Simulation summary

Calculations on InCo3BiS2 (R-3m) (+3% biaxial strain in the (0001) plane) with MACE-MPA-0 (machine-learned potential) yield an elastic strain energy of 12.63 meV/atom and a direction-averaged in-plane stress σip (positive for tension) of 3.865 GPa.